Within HSE06 on r²SCAN geometries, the O atom (of those within 4 Å) whose 1s level changes most at an O vacancy (charge 0) in In-Ga-Zn oxide (amorphous, 1:3:6 metal atomic ratio) (remark: such values missed their lab check; a learned potential made the glass; some sites may ionize in a larger cell; some sites include a lasting rearrangement of the glass) is found to have a mean absolute ¹⁷O NQCC (C_Q) for the 9 sites with a first coordination shell of 1 Ga and 3 Zn of 3.11 MHz, an average absolute quadrupolar coupling constant C_Q of O-17, 5 sites bonded to 1 In, 1 Ga and 2 Zn of 2.68 MHz and a mean absolute ¹⁷O NQCC (C_Q) for the 3 sites with a first coordination shell of 1 In and 3 Zn of 3.48 MHz.

Within r²SCAN, GaN (P63mc) with Ti on 6.25% of the Ga sites (2.7×10²¹ cm⁻³) (periodic array of neutral dopants, at the undoped r2SCAN lattice, a competing form, site symmetry 3m) (remark: not checked against measurements) is found to have an energy relative to the preferred form with site symmetry m of 0.05 eV, a mean bond distance between the titanium atom and its first neighbours of 1.983 angstrom, a shortest bond length around Ti of 1.974 angstrom, a longest bond length around Ti of 2.011 angstrom, a displacement Δr of Ti relative to the host lattice site of 0.03 angstrom and a total spin moment per impurity of 0.90 μB.

An O atom (bonded to 2 In and 2 Zn at 1.94 to 2.24 Å) in indium zinc oxide (amorphous, 5 In per 1 Zn) (defect-free, quenched sample 7) was studied in HSE06 on r²SCAN geometries (remark: such values missed their lab check; a learned potential made the glass), where its ¹⁷O quadrupole coupling C_Q (eQV_zz/h) equals -1.91 MHz.

Within r²SCAN+rVV10//rev-vdW-DF2, N(CH3)3* → CH3N(CH2)CH3* + H* on Al/Cu-terminated η2-CuAl(001) (axes b < c < a) (remark: not checked against measurements) is found to have a surface reaction energy ΔE, each adsorbate in its own cell of 0.05 eV.

Within ωB97M-V//r²SCAN+rVV10, the reaction N-HfCl3* + NH3 + NH3 → N-HfCl2(NH2)* + NH3·HCl (co-reactant's ligand exchange; following N-H* + HfCl4 → N-HfCl3* + HCl; the grafted Hf is bonded to one N and three NH2 of the surface) on β-phase Si3N4(0001) with surface group densities of 6.0 nm⁻² (NH2) and 6.0 nm⁻² (NH) (1.50 nm² cell) (remark: r2SCAN+rVV10 missed its lab check on barriers) is found to have a highest minimum-to-saddle barrier of 0.66 eV and a ΔETS with reactants at infinite separation as reference of -0.24 eV.

A pair made of a zinc substitutional on gallium and a fluorine interstitial in wurtzite gallium nitride [P63mc] (charge -1, spin 1/2, about Cs symmetry, nucleus: Ga with 4 N at 1.94 to 1.96 Å, 1.94 Å from the atom with the most spin, mean of 2 alike) was studied in PBEsol on HSE06 geometries (remark: the isotropic part lacks core polarization), where its isotropic hf interaction constant a of ⁶⁹Ga equals -67.7 MHz and its Ga-69 dipolar hyperfine constant A_dip (A∥ = A_iso + 2A_dip) equals -1.42 MHz.

Within r²SCAN+rVV10, a shorted capacitor of wurtzite AlN (0001) between Pt(111) electrodes (8 cation planes thick, fcc Pt strained to fit the film, abrupt single-domain model, with 2/3 N added for each outermost cation at its top interface, polarized toward the top interface, at the interface that the polarization points away from) (remark: not checked against measurements; an electrode reconstructed) is found to have a height of the first electrode layer above the film's outermost cations of 2.63 angstrom, a buckling Δz of the first electrode plane of 0.34 angstrom, a Bader charge per unit area of the electrode half nearer the interface of 1.22 e/nm², an average atoms-in-molecules (AIM) charge q(N) of the film's outermost nitrogen of -1.95 e and a greatest out-of-plane protrusion of the film's N atoms past its interfacial cation layer of 0.52 angstrom.

Within LDA on r²SCAN+rVV10 geometries, the short-circuited Pt(110)/Pca2_1-HfO2(001)/Pt(110) heterostructure (8 cation planes thick, fcc Pt strained to fit the film, abrupt single-domain model, polarization counted from cubic fluorite, polarized from bottom to top, with one O moved from the film's outermost layer into the electrode at the top interface, one per 79 Å², neutral cell) (remark: the same calculation in r2SCAN+rVV10 missed its lab check; the electrode is strained by up to 6.2%; an electrode reconstructed; the defect may be spread over several sites) is found to have a film-to-electrode O transfer energy ΔE of 3.74 eV.

the reaction Ir(acac)3* → Ir(CH3C(O)CC(CH3)O)(acac)2* + H* on Ir(211) precovered with 5.5 H per nm² (1.82 nm² cell, acac: acetylacetonate) was studied in harmonic transition-state theory on RPBE//rev-vdW-DF2 (remark: any barrier to entering the layer is left out; may be too fast, as any rise to the separated fragments isn't counted), where its log10 of the reactive uptake coefficient at 300 °C, excluding site blocking by the layer equals -25.4.

Pd migration by the vacancy mechanism in MoC [P-6m2] (on Mo's site, paired with a vacancy of Mo, rich limits set by the pure elements or spontaneous vacancies, ignoring other compounds) was studied in optB86b-vdW on r²SCAN geometries (remark: the same calculation in r2SCAN missed its lab check; diffusion in real samples may be far faster), where its Q with thermal equilibrium vacancies (Mo-rich limit) equals 8.66 eV and its Q with thermal equilibrium vacancies (C-rich limit) equals 8.21 eV.

An O atom (bonded to 1 Ga and 2 Zn; 3.67 Å from the defect) at an O vacancy (charge 0; the missing O was bonded to 4 Zn; nearest metals Zn at 1.8 Å, Zn at 1.8 Å, Zn at 1.9 Å, Zn at 3.0 Å and Ga at 3.3 Å) in amorphous Ga-Zn oxide (Ga:Zn = 1:1) was studied in r²SCAN (remark: not checked against measurements; a learned potential made the glass; with the core hole its sign may differ), where its initial-state chemical shift of the O 1s binding energy from its mean in the defect-free film equals -0.39 eV and its defect-induced initial-state shift in the O 1s binding energy of the same atom equals 0.09 eV.

Within GGA-PBEsol, the band of the Ga-O stretch of OH bonded to Ga (the lower in wavenumber of 2 such; one mode per cell) at the reacting site before the step O-ZrCl3* + H2O → O-ZrCl2(OH)* + HCl (earlier: ZrCl4 binds at O-H and loses Cl as HCl) on amorphous InGaZnO4 with 6.9 OH/nm² (1.2 nm² cell) (remark: not checked against measurements; one small patch, and a learned potential made the glass; other bonds also changed, which the equation doesn't show; rough, from few k-points) is found to have an IR band intensity per simulation cell (sum over both field directions parallel to the surface) of 120 km/mol.